reconstructed hydroxylated tetragonal SrTiO3(001) with SrO termination, μ2-OH bridging two Sr plus lattice OH, after substitution of 3.3 OH/nm² by F (1.21 nm² slab cell) was studied in r2SCAN+rVV10, where its Bader charge state (average net charge) of newly added F attached to 2 Sr equals -0.84 e and its d(F-Sr), mean for added F bonded to 2 Sr equals 2.433 Å.